Simulation summary

We ran r2SCAN with a full core hole on an O atom (neighbours Zn at 1.95 Å (which has 5 O), In at 2.14 Å (5 O), In at 2.26 Å (5 O), In at 2.28 Å (5 O)) in amorphous In-Ga-Zn oxide (In:Ga:Zn = 4:2:3) (defect-free, quenched sample 3, 1 eV broadening, energy scale calibrated to ZnO's measured peak) (remark: not checked against measurements; a learned potential made the glass) and found that its peak cross-section of the O K-edge absorption (1st of 4 peaks) is 1.00 Mb, its peak cross-section of the O K-edge absorption (2nd of 4 peaks) is 1.05 Mb, its peak cross-section of the O K-edge absorption (3rd of 4 peaks) is 0.80 Mb and its peak cross-section of the O K-edge absorption (4th of 4 peaks) is 0.46 Mb.

When a C interstitial in baddeleyite-type hafnia (total magnetization (μB): 0 for q = +2, 1 for q = +1) is calculated with DFT-HSE06 (remark: such values missed their lab check), the relaxation energy (charge +2, from the geometry of charge +1) is 1.67 eV, the Huang Rhys factor (charge +2, from the geometry of charge +1) is 39, the effective phonon energy (charge +2, along the +2/+1 configuration coordinate) is 39 meV, the relaxation energy (charge +1, from the geometry of charge +2) is 1.37 eV, the Huang Rhys factor (charge +1, from the geometry of charge +2) is 31 and the effective phonon energy (charge +1, along the +2/+1 configuration coordinate) is 39 meV.

We ran DFT-r2SCAN on an O atom (bonded to 2 In and 1 Ga; 3.33 Å from the defect) at an O vacancy holding one H (charge -1; as H on metal; the missing O was bonded to 3 In; nearest metals In at 2.1 Å, In at 2.1 Å, In at 3.1 Å, In at 3.6 Å and Ga at 3.7 Å) in amorphous phase of In-Ga-Zn-O with 10:1:1 cation stoichiometry (remark: not checked against measurements; a learned potential made the glass; it may ionize in a larger cell; metals trap two of the electrons, and in HSE06 such forms are almost never as stable as charge +1; includes a lasting rearrangement of the glass; without the cell's charged background, about 0.2 eV higher per unit of positive charge; with the core hole its sign may differ) and found that its initial-state O 1s binding-energy shift (relative to its element's mean in the defect-free film) is -0.07 eV and its initial-state O 1s binding-energy shift (relative to the same atom without the defect) is -0.22 eV.

When polar orthorhombic Hf0.5Zr0.5O2 whose cation sites are 6.25% Gd and 3.12% Si, with 1.56% of the O sites vacant to compensate (no applied stress, one quasirandom Zr15Hf14Gd2SiO63 supercell, single-domain homogeneous reversal, Pbcm-mediated, O crossing from one side of the cation planes to the other) is calculated with DFT-PBEsol (remark: not checked against measurements), the switching barrier is 133.3 meV per formula unit, the energy of the reversed state relative to the start, with the dopants left in place is 11.7 meV per formula unit and the spontaneous polarization (half the charge switched along c) is 70.6 μC/cm².

When an O atom (bonded to 2 In and 2 Ga; 2.98 Å from the defect) at an O vacancy (charge 0; the missing O was bonded to 1 In, 1 Ga and 2 Zn; nearest metals Zn at 1.4 Å, Zn at 1.7 Å, In at 2.3 Å, Ga at 2.7 Å and Ga at 3.1 Å) in amorphous phase of InGaZnO4 (3 K/ps quench) is calculated with HSE06 on r2SCAN geometries (remark: such values missed their lab check; a learned potential made the glass; includes a lasting rearrangement of the glass), the quadrupole coupling C_Q of ¹⁷O is -4.35 MHz.

We ran rev-vdW-DF2//r2SCAN+rVV10 on SiH4 on Si(111) whose top Si atoms each carry one OH (molecular adsorption, coverage 0.87 nm⁻²) (remark: not checked against measurements; an idealized termination) and found that its adsorption energy (negative if bound) is -0.19 eV.

We ran DFT-PBEsol on the band of the Hf-N stretch of N bonded to two C and Hf (mixed with the rock of CH3 bonded to N; 2 modes per cell) at the reacting site after the step O-H* + Hf(NMe2)4 → O-Hf(NMe2)3* + HNMe2 on dimerized Ge(100)-(2×1) slab with one Ge–OH and one Ge–H bond per dimer (all Ge–OH on the same side of the row) (1.3 nm² supercell) (remark: not checked against measurements; the product may have lower forms) and found that its infrared intensity (per cell, field normal to the surface) is 10 km/mol.

When SiH(NMe2)3 adsorbed on bare Co(0001) (molecular adsorption, coverage 1.19 nm⁻²) is calculated with r2SCAN+rVV10 (remark: at best metastable, as a reacted form is lower in r2SCAN+rVV10), the net Bader charge on the adsorbate is 0.05 e, the work function change on adsorption is -1.58 eV and the magnitude of the adsorbate's Hirshfeld spin moment is 0.06 μB.

When the dissociation of adsorbed CH2C(N)N into adsorbed CH2CN and N on the Ni/Si-terminated NiSi(111) surface is calculated with optB88-vdW//rev-vdW-DF2 (remark: not checked against measurements), the reaction energy (each species adsorbed separately) is -0.03 eV.

We ran rev-vdW-DF2 on W_i within the layer of freestanding monolayer WS2 (2H phase) under a biaxial tensile strain of 2% (remark: the same atoms are lower as another defect; such values missed their lab check) and found that its transition level above valence band (+1/0) is -0.03 eV, its transition level below conduction band (+1/0) is 1.48 eV and its transition level relative to the vacuum level (+1/0) is -5.89 eV.

When a free-standing 0.24 nm thick (111) film of Al3Sc in Pm-3m (1 atomic layer, 300 K, current along [1-21]) is calculated with PBEsol on rescaled r2SCAN geometries (remark: not checked against measurements), the ballistic conductance per width is 2.52 G₀/nm, the ballistic conductance per cross-sectional area is 0.831 ×10¹⁵ S/m², the ratio to the bulk's ballistic conductance per area is 1.47 and the ratio to the bulk's conductivity (at the same constant relaxation time) is 0.902.

We ran r2SCAN on HSE06 geometries on a N vacancy defect in sinoite (disilicon dinitride oxide) (charge -2, spin 1/2, about C1 symmetry, nucleus: N with 3 Si at 1.70 to 1.80 Å, 3.88 Å from the atom with the most spin) (remark: in a test radical the isotropic part was over 25% off the all-electron value) and found that its isotropic ¹⁴N hyperfine coupling a is 28.3 MHz and its axial ¹⁴N hyperfine coupling b (A∥ = a + 2b) is 1.59 MHz.

We ran r2SCAN+rVV10 on the reaction Si-C + H2 → Si-H + H-C of one molecule with one Si-C bond in hydrogen-free a-SiOC containing 9 at.% carbon (Si42C10O64 cell) (one site selected for low TS energy, d(Si–C) = 2.05 Å, attacked Si with 2 O and 2 C neighbors, leaving C with 4 Si, ∠Si–C–Si = 100°, 101°, 113° from the attacked bond) (remark: not checked against measurements; the glass is a bond-switching model) and found that its energy of the molecule beside the bond before it reacts (relative to the free gas and the empty glass) is -0.11 eV.

When an O atom (bonded to 3 Ga; 2.64 Å from the defect) at an O vacancy holding one H (charge -1; as H on metal; the missing O was bonded to 3 Ga; nearest metals Ga at 1.7 Å, Ga at 1.8 Å, Ga at 2.5 Å, Ga at 3.0 Å and Ga at 3.7 Å) in amorphous Ga2O3 is calculated with DFT-r2SCAN (remark: not checked against measurements; a learned potential made the glass; metals trap two of the electrons, and in HSE06 such forms are almost never as stable as charge +1; without the cell's charged background, about 0.2 eV higher per unit of positive charge; with the core hole its sign may differ), the initial-state O 1s binding-energy shift (relative to its element's mean in the defect-free film) is -0.17 eV and the initial-state O 1s binding-energy shift (relative to the same atom without the defect) is -0.26 eV.

We ran HSE06 ΔSCF on r2SCAN geometries on substitutional Zr on the Al site in 2H-aluminum nitride (charge +1, atom: N with 3 Al at 1.89 to 1.91 Å and 1 Zr at 2.04 Å, 2.0 Å from the defect) (remark: such values missed their lab check) and found that its core-level N 1s binding-energy shift (relative to the perfect crystal) is 0.56 eV.

When polar orthorhombic (Pca21) ZrO2 with Gd on 12.5% of the cation sites and Ta on 12.5% of the cation sites (unstressed, disorder represented by a single Zr24Gd4Ta4O64 quasirandom cell) is calculated with DFT (LDA) (remark: not checked against measurements; uncertain, as one strain is very soft), the Hill bulk modulus is 211 GPa and the Hill shear modulus is 102 GPa.

When Mo3B2 in P4/mbm (r²SCAN geometry) is calculated with DFT-HSE06, the ballistic conductance per area (across the (001) plane) is 0.806 ×10¹⁵ S/m², the ballistic conductance per area (across the (100) plane) is 0.893 ×10¹⁵ S/m², the ballistic conductance per area (across the (110) plane) is 0.861 ×10¹⁵ S/m², the ballistic conductance per area (across the (101) plane) is 0.802 ×10¹⁵ S/m² and the ballistic conductance per area (across the (111) plane) is 0.809 ×10¹⁵ S/m².

When the 180° domain wall on (11-20) in R3c LiNbO3 (the Y wall, at +1% biaxial strain across the polar axis) is calculated with r2SCAN+rVV10 (remark: not checked against measurements), the calculated band gap (of a single domain, on the supercell's k-mesh) is 4.01 eV, the calculated band gap (with the walls, on the supercell's k-mesh) is 3.53 eV, the valence band edge relative to a single domain's is 0.07 eV and the conduction band edge relative to a single domain's is -0.41 eV.

When gaseous CBrI⁻ (doublet, anion of: bromoiodomethylene) is calculated with ωB97X-D3(BJ), the Hirshfeld charge on the C atom is -0.36 e, the Hirshfeld charge on the Br atom is -0.29 e, the Hirshfeld charge on the I atom is -0.35 e, the Hirshfeld spin population on the C atom is 0.82, the Hirshfeld spin population on the Br atom is 0.10 and the Hirshfeld spin population on the I atom is 0.08.

When an O atom (in MoO2; bonded to Mo, and to 2 Mo of the surface) of the adsorbed product of the step MoO2Cl* → MoO2* + Cl* (earlier: MoO2Cl2 dissociates at its bond to Cl) on clean Mo(110) (at a coverage of 0.89/nm²) is calculated with RPBE ΔSCF on r2SCAN+rVV10 geometries (remark: its lab check passed, but had no case like this; the product may have lower forms), the core-level O 1s binding energy (from the Fermi level, calibrated to one measured line) is 530.30 eV.

We ran ωB97M-V//ωB97X-D3(BJ) on the gas-phase dissociative ionization e⁻ + SnMe3(vinyl) → SnMe3⁺ + C2H3 + 2 e⁻ (remark: not checked against measurements) and found that its thermochemical threshold energy at 0 K is 9.62 eV.

When cyclo-C(CH2CH3)CH2CH2CH2CH adsorbed on Ir(211) is calculated with RPBE//rev-vdW-DF2 (remark: the same calculation in rev-vdW-DF2 missed its lab check on binding energies), the harmonic free energy of adsorption at 10 Pa (200 °C) is 0.55 eV, the harmonic free energy of adsorption at 10 Pa (300 °C) is 0.84 eV and the harmonic free energy of adsorption at 10 Pa (400 °C) is 1.12 eV.

We ran r2SCAN with spin–orbit coupling + Boltzmann transport with a constant relaxation time on ullmannite (nickel antimony sulfide) (r²SCAN geometry) (remark: the same calculation in r2SCAN missed its lab check on Hall coefficients for a constant mean free path; the mean Hall coefficient's sign depends on the scattering that is assumed; may not be converged) and found that its ordinary weak-field Hall coefficient at 295 K (negative if electron-like) is -9.57 ×10⁻¹⁰ m³/C.

We ran r2SCAN+rVV10 on the reaction O-H* + MoOF4 → O-MoOF3* + HF on methylated amorphous SiO2 with 2.8 Si-CH3/nm² and 1.4 OH/nm² (model of SiOCH) (1.45 nm² surface unit cell) (remark: one patch of a glass that a learned potential made; the slab may have a lower form) and found that its H-F distance at the transition state (a bond that the reaction forms) is 1.17 Å, its Mo-O distance at the transition state (a bond that the reaction forms) is 2.06 Å, its O-H distance at the transition state (a bond that the reaction breaks) is 1.19 Å, its Mo-F distance at the transition state (a bond that the reaction breaks) is 2.17 Å, its lower bound on the transition state's imaginary frequency is 662 cm-1 and its zero-point correction to the transition-state energy (relative to the separated reactants) is -0.07 eV.